First-principles data

orthorhombic barium iron indium oxide (Ba₂FeInO₅) (Cmc2₁) was studied in r²SCAN+U, where its average on-site harmonic force constant for barium equals 110 N/m, its average on-site harmonic force constant for iron equals 313 N/m, its average on-site harmonic force constant for indium equals 224 N/m and its average on-site harmonic force constant for oxygen equals 140 N/m.
Within r2SCAN meta-GGA, orthorhombic InO(OH) (Pmn2₁) is found to have a powder SHG coefficient of 1.58 pm/V, a d_max for E(2ω) ∥ E(ω) of 2.48 pm/V and a Miller's ratio of 0.068 pm/V.